First-principles data

We ran r2SCAN on copper nitride (Cu3N) [P6322] and found that its formation energy per atom is 0.39 eV per atom. Experimentally, Cu3N (D0_9, Pm-3m) has a formation enthalpy of 74.4 kJ/mol (298.15 K).